DFT results

* Ta4Ni2N (Fd-3m), neutral Ni vacancy, Ni-rich: DFT-r2SCAN formation enthalpy 1.94 eV
* BiGaSe (P3m1): r2SCAN+rVV10 exfoliation energy per unit area 21.2 meV/Å^2, exfoliation energy 80 meV atom⁻¹, density of states D(EF) of the free-standing layer 0.15 per eV per atom, vacuum level difference between the two sides of the monolayer 0.92 eV, monolayer thickness excluding van der Waals radii 3.93 Å
* niobium metal (Im-3m), Hf at infinite dilution: DFT-r2SCAN (remark: it replaces Nb) solution energy relative to the elemental solute 0.25 eV, ΔH_sol at saturation 0.25 eV, solute misfit volume 3.7 Å³ per solute atom, strongest impurity–vacancy binding energy (vacancy on a neighbouring site) 0.38 eV
* Cs3Tb2DyS6 (C2/m), Tb_{Dy} defect: DFT-HSE06 (remark: 4f levels left out) ε(+2/0) − Ev 0.02 eV, Ec − ε(+2/0) 2.98 eV
* Ge3SiO8 (P3221), O vacancy, site 6c at 0.19 0.55 0.92: r2SCAN with HSE06 band edges (remark: further charges may be stable) unpaired-electron count n_unp at a net charge of +2 0.00, unpaired-electron count n_unp at a net charge of 0 0.00, unpaired-electron count n_unp at a net charge of -1 1
* Mo0.25Ta0.75Se2 (P63/mmc), random alloy: r2SCAN+rVV10 formation energy per atom -0.89 eV per atom
* cubic Y2O3 (Ia-3), Hf on Y's site next to interstitial H: DFT-HSE06 μ_spin(q = +2) 0 μ_B, μ_spin(q = 0) 0 μ_B, μ_spin(q = -1) 1 μ_B
* BTO (P63/mmc), (11-20) surface, terminated by half a plane of O over O: DFT-r2SCAN shift of the outer O atoms toward the vacuum, relative to the slab midplane -0.23 Å
* fluorite-type platinum dialuminide, (111) surface, terminated by Al over Pt: DFT-r2SCAN shift of the outer Al atoms toward the vacuum, relative to the slab midplane -0.29 Å
* ordered AgGa0.5Al0.5Se2 (I-4), v_{Se} defect, at the chemical potential limit most favorable to the defect: r2SCAN+rVV10 with HSE06 band edges defect formation energy with EF halfway between the VBM and CBM 1.97 eV
* Ge3F8 (P21/c), (10-2) surface, ending in GeF over F, from the bulk band edges: DFT-HSE06 EA 2.21 eV
* Ge2SiS4 (P21/c), Al_{Si} defect: DFT-HSE06 (remark: further charges may be stable) ε(+1/-1) − Ev 0.52 eV, Ec − ε(+1/-1) 2.52 eV
* Er3CuSnS7 (P63), v_{Er} defect: DFT-HSE06 (remark: further charges may be stable; 4f levels left out) ε(+1/-2) − Ev 0.78 eV, Ec − ε(+1/-2) 1.70 eV, ε(-2/-3) − Ev 1.21 eV, Ec − ε(-2/-3) 1.27 eV
* Cs2V5O13 (I4mm), (110) surface, terminated by O over O, half a plane of Cs, V and 2 O, from the bulk band edges: DFT-HSE06 E_vac − E_VBM 6.70 eV
* BaCr(PO4)2 (C2/m), (11-2) surface, ending in O over O and 2 O: DFT-r2SCAN calculated surface band gap 0.31 eV
* TaNbSe (P4/nmm): r2SCAN+rVV10 layer strain upon isolation from the bulk -0.2 %, interlayer distance in the bulk crystal 9.90 Å, d_min (interlayer, atom to atom) 3.61 Å